We ran DD-PBE0 on HSE06 geometries on a N–S defect pair (N(O)–S(O)) in β-Ga2O3 in C2/m (S = 1/2 center of charge 0 and roughly C1 symmetry, on one O site coordinated by 3 Ga at 1.91 Å on average and another by 3 Ga at 1.87 Å on average) (remark: this charge is never the stable one) and found that its total net spin on gallium atoms is -0.01 electrons, its total net spin on nitrogen atoms is 0.87 electrons, its total net spin on oxygen atoms is 0.12 electrons and its total net spin on sulfur atoms is 0.02 electrons.
When Pt in an interstitial position (Pt(i)) in GaN (q = +3, S = 1/2, approximately C1 symmetry) is calculated with HSE (remark: this charge is never the stable one), the total net spin on gallium atoms is 0.03 electrons, the total net spin on nitrogen atoms is 0.50 electrons and the total net spin on platinum atoms is 0.47 electrons.